Simulation summary

| formula | space group | case | method | computed band gap [eV] |
|---|---|---|---|---|
| CdZnV2O7 | C2 | +2.25% biaxial strain in the (001) plane, other dimensions held | PBE+U | 2.6 |